Simulation summary

formula	system	functional	remark	result
Hf at the Mo(110)/α-Al2O3(0001) coincidence interface with Al-terminated α-Al2O3	one solute per 0.77 nm² of interface, lattice-matched at 11:4 surface cells with a 7.1° twist, mismatch strain of 2.4% and -3.9% taken up by Al2O3	r²SCAN	this method missed its lab check; an idealized interface, with no sites tried inside the Al2O3; the cell's two interfaces act on each other across the thin layer	Rice-Wang strengthening energy per solute atom (positive = strengthening, negative = embrittling), solute remaining on the Mo surface 1.19 eV; W_sep(segregated) − W_sep(clean), solute on the Mo free surface 0.25 J/m2
Si at the Σ9 (114)[1-10] symmetric tilt grain boundary in fcc Cu	one solute atom per 1.08 nm²	GGA-PBEsol	only its sign in r2SCAN was checked against measurements	solute-induced change in the work of separation per solute atom in the Rice-Wang model, lowest-energy site on either fracture surface (negative = embrittling) -0.18 eV